Simulation summary

Within PBE0, VMg₁₆Sr₇O₂₄ (P1) (remark: the magnetic order is undecided) is found to have a net moment of 0.06 μB/atom.